isolated HfO2(100) slab of 7 cation layers cleaved from the bulk polar orthorhombic Pmn21 phase, orientation given in the axes of a 3.4 × 5.1 × 3.8 Å cell, both faces clean by r2SCAN+rVV10 (remark: not checked against measurements; it may have no barrier to the lower form; only metastable) → cation layer 1–2 spacing (surface layer = 1, avg. of both sides) 1.369 angstrom, cation layer 2–3 spacing (surface layer = 1, avg. of both sides) 1.887 angstrom, cation layer 3–4 spacing (surface layer = 1, avg. of both sides) 1.655 angstrom
Ru(0001), with a quarter layer of O in hcp hollows (2×2), O atom (bonded to C, and to Ru of the surface; one of 3 alike) of intact adsorbed tricarbonyl(2,3-dimethylbutadiene)ruthenium, coverage 0.99 per nm² by r2SCAN ΔSCF on r2SCAN+rVV10 geometries (remark: its lab check passed, but had no case like this; at best metastable, as a reacted form is lower) → Fermi-referenced O 1s XPS binding energy calibrated to a single measured peak 531.11 eV
4H-SiC, vacant C site, ground-state structure at each charge state q by DD-r2SCAN (remark: not checked against measurements) → charge-state transition level (2+/+) referenced to the VBM 1.78 eV, rate of change with pressure of ET − EV for the (+2/+1) level -6 meV/GPa, pressure coefficient of EC − ε(+2/+1) 9 meV/GPa
SiI2CH2CHCH2_ad → SiICH2CHCH2_ad + I_ad on RhSi(011) (MnP-type, Si-terminated, axes b < a < c) by harmonic transition-state theory on r2SCAN+rVV10//rev-vdW-DF2 (remark: the same calculation in rev-vdW-DF2 missed its lab check on barriers; no saddle, as the path falls straight to the products) → log₁₀ of the forward rate constant kf (s⁻¹) at 200 °C 11.2, log₁₀ of the forward rate constant kf (s⁻¹) at 300 °C 11.5, log₁₀ of the forward rate constant kf (s⁻¹) at 400 °C 11.7, log10 of the reverse rate coefficient in s⁻¹ per surface site at 300 °C, for unit coverages of the reacting species 8.3
α-cristobalite SiO2(101) with 4.9 single silanols per nm², etch step (*O)2SiF2 + H2(g) → (*O)SiHF2 + *OH (H2 breaking the Si-O back bond; once the site has reacted with 1 HF), 1.63 nm² cell by r2SCAN+rVV10 (remark: this method missed its lab check on barriers) → E_act (adsorbed reactants → TS) 2.29 eV, transition state energy ETS referenced to the free reactants 2.20 eV, back-reaction barrier 1.27 eV
beta-Si3N4 (P63/m), P on Si's site next to interstitial H, net spin 0 μB at charge +2 and 1 μB at charge +1, in a metastable form at charge +2 by HISS (remark: it has rearranged away from the named sites; one charge is never the lowest (negative U); the pair isn't bound at some charges) → ΔQ (+2/+1) 1.89 amu^½ Å, maximum atomic displacement between charge states +2 and +1 1.17 angstrom
formation of Al(N(CH3)2)2Cl* and Cu* from Al(N(CH3)2)2* and CuCl* on the Al-terminated (001) facet of θ-phase CuAl2 by rev-vdW-DF2 (remark: this method puts whole depositions too far uphill; the surface itself rearranges) → ΔE of reaction with adsorbates at infinite separation -0.47 eV
non-crystalline In–Ga–Zn oxide with [In]:[Ga]:[Zn] = 5:1:3, O atom (bonded to 2 In and 1 Zn at 2.05 to 2.16 Å), sample 1, generated by quenching, no defect introduced by LAK on r2SCAN geometries (remark: such values missed their lab check; a learned potential made the glass; the sign means little, as η is near 1) → electric quadrupole coupling constant C_Q of the O-17 nucleus 3.74 MHz